{"compound": "Cd4 F6 O1", "space_group": "P42/nmc, No. 137", "method": "DD-r²SCANH with spin-orbit coupling", "E_g^dir − E_g (DD-r2SCANH) [eV]": 0.00}
{"compound": "K2 Na4 Te3", "space_group": "I4/mmm, No. 139", "method": "DD-r²SCANH with spin-orbit coupling", "E_g^dir − E_g (DD-r2SCANH) [eV]": 0.00}
{"compound": "B3P", "space_group": "R-3m", "method": "DD-r²SCANH", "E_g^dir − E_g (DD-r2SCANH) [eV]": 0.08}
{"compound": "F4 K1 La1", "space_group": "I41/amd, No. 141", "method": "DD-r²SCANH with spin-orbit coupling", "E_g^dir − E_g (DD-r2SCANH) [eV]": 0.00}
{"compound": "Al1 F4 Li1", "space_group": "Cmcm, No. 63", "method": "DD-r²SCANH", "E_g^dir − E_g (DD-r2SCANH) [eV]": 0.07}
{"compound": "Pb2ZnWO6", "space_group": "Fm-3m", "method": "DD-r²SCANH with spin-orbit coupling", "E_g^dir − E_g (DD-r2SCANH) [eV]": 0.00}
{"compound": "O13 Pa2 Sr2 Th3", "space_group": "R-3m, No. 166", "method": "DD-r²SCANH with spin-orbit coupling", "E_g^dir − E_g (DD-r2SCANH) [eV]": 0.02}
{"compound": "Al3 Sb1 Se4", "space_group": "C2/m, No. 12", "method": "DD-r²SCANH with spin-orbit coupling", "E_g^dir − E_g (DD-r2SCANH) [eV]": 0.60}
{"compound": "Ca1 Lu2 O4", "space_group": "Pnma, No. 62", "method": "DD-r²SCANH with spin-orbit coupling", "E_g^dir − E_g (DD-r2SCANH) [eV]": 0.00}
{"compound": "Be1 O1", "space_group": "P42/mnm, No. 136", "method": "DD-r²SCANH", "E_g^dir − E_g (DD-r2SCANH) [eV]": 0.04}
{"compound": "F6 Na1 Sb1", "space_group": "R-3, No. 148", "method": "DD-r²SCANH with spin-orbit coupling", "E_g^dir − E_g (DD-r2SCANH) [eV]": 0.02}
{"compound": "Cs2LiYF6", "space_group": "Fm-3m", "method": "DD-r²SCANH with spin-orbit coupling", "E_g^dir − E_g (DD-r2SCANH) [eV]": 0.00}